Calculated properties

intermetallic Mg12ZnGa3 (P4/mmm)
functional: r2SCAN
ε2^inter(0.5 eV): 98
ε2^inter(0.75 eV): 46
ε2^inter(1 eV): 40
ε2^inter(1.25 eV): 48
ε2^inter(1.5 eV): 38
ε2^inter(2 eV): 15

BaLaSe2 (barium lanthanum selenide) (R-3m)
functional: r2SCAN+rVV10
ε2^inter(0.5 eV): 4.1
ε2^inter(0.75 eV): 1.8
ε2^inter(1 eV): 0.74
ε2^inter(1.25 eV): 0.67
ε2^inter(1.5 eV): 0.91
ε2^inter(2 eV): 1.7

Ba3Zn2In2Ge4 (barium zinc indium germanide) (P-3m1)
functional: r2SCAN
ε2^inter(3 eV): 15
ε2^inter(5 eV): 6.1

Y2Rh5Zn2Sn (P4/mbm)
functional: r2SCAN
ε2^inter(0.5 eV): 49
ε2^inter(0.75 eV): 26
ε2^inter(1 eV): 23
ε2^inter(1.25 eV): 34
ε2^inter(1.5 eV): 28
ε2^inter(2 eV): 17

As2 S1 Sc6 Se3 (C2/m)
functional: r2SCAN
ε2^inter(3 eV): 6.3
ε2^inter(5 eV): 8.9

Ca5MgGa6 (Immm)
functional: r2SCAN
ε2^inter(0.5 eV): 119
ε2^inter(0.75 eV): 49
ε2^inter(1 eV): 35
ε2^inter(1.25 eV): 35
ε2^inter(1.5 eV): 25
ε2^inter(2 eV): 13

intermetallic LaY2Ni4Ga2 (C2/m)
functional: r2SCAN
ε2^inter(3 eV): 12
ε2^inter(5 eV): 6.6

intermetallic MgZrAu4 (C2/m)
functional: r2SCAN
ε2^inter(3 eV): 13
ε2^inter(5 eV): 11

La2RuGe3 (Fmmm)
functional: r2SCAN
ε2^inter(3 eV): 14
ε2^inter(5 eV): 9.5

intermetallic Ti4Co5In (P4/mmm)
functional: r2SCAN
ε2^inter(0.5 eV): 45
ε2^inter(0.75 eV): 24
ε2^inter(1 eV): 12
ε2^inter(1.25 eV): 14
ε2^inter(1.5 eV): 17
ε2^inter(2 eV): 21

CuIn8 (I4/mmm)
functional: r2SCAN
ε2^inter(3 eV): 5.0
ε2^inter(5 eV): 1.2

Sr2Pd4SnGe3 (strontium palladium tin germanide) (P-4m2)
functional: r2SCAN
ε2^inter(0.5 eV): 48
ε2^inter(0.75 eV): 54
ε2^inter(1 eV): 41
ε2^inter(1.25 eV): 28
ε2^inter(1.5 eV): 19
ε2^inter(2 eV): 9.9

intermetallic Ta2MnCo9 (P4/mmm)
functional: r2SCAN
ε2^inter(3 eV): 23
ε2^inter(5 eV): 8.2

intermetallic TaIrZn (P-62m)
functional: r2SCAN
ε2^inter(3 eV): 17
ε2^inter(5 eV): 14

intermetallic Sr6IrAu (C2/m)
functional: r2SCAN+rVV10
ε2^inter(3 eV): 4.0
ε2^inter(5 eV): 2.1

intermetallic CaNiIn4 (Pmma)
functional: r2SCAN
ε2^inter(3 eV): 15
ε2^inter(5 eV): 4.4

intermetallic Ba2Pd3AgIn4 (P-4m2)
functional: r2SCAN
ε2^inter(0.5 eV): 68
ε2^inter(0.75 eV): 39
ε2^inter(1 eV): 30
ε2^inter(1.25 eV): 31
ε2^inter(1.5 eV): 22
ε2^inter(2 eV): 12

intermetallic La2Cu2Au3 (Cmcm)
functional: r2SCAN
ε2^inter(0.5 eV): 79
ε2^inter(0.75 eV): 57
ε2^inter(1 eV): 41
ε2^inter(1.25 eV): 29
ε2^inter(1.5 eV): 21
ε2^inter(2 eV): 13

S1 Se3 Y4 (Pm-3m)
functional: r2SCAN
ε2^inter(0.5 eV): 4.8
ε2^inter(0.75 eV): 2.2
ε2^inter(1 eV): 1.8
ε2^inter(1.25 eV): 1.6
ε2^inter(1.5 eV): 1.6
ε2^inter(2 eV): 1.3

Ag4Au4Al (I4/mmm)
functional: r2SCAN
ε2^inter(3 eV): 4.5
ε2^inter(5 eV): 4.5

Ba2LuReO6 (barium lutetium rhenium oxide) (Fm-3m)
functional: r2SCAN
ε2^inter(0.5 eV): 0.48
ε2^inter(0.75 eV): 0.03
ε2^inter(1 eV): 0.04
ε2^inter(1.25 eV): 2.5
ε2^inter(1.5 eV): 7.5
ε2^inter(2 eV): 0.02

intermetallic GdNpRu2 (P4/mmm)
functional: r2SCAN
ε2^inter(3 eV): 21
ε2^inter(5 eV): 12

W5MoCr4 (P4/mmm)
functional: r2SCAN
ε2^inter(3 eV): 25
ε2^inter(5 eV): 23

YbRh2Si2 (I4/mmm)
functional: r2SCAN
ε2^inter(3 eV): 9.5
ε2^inter(5 eV): 6.4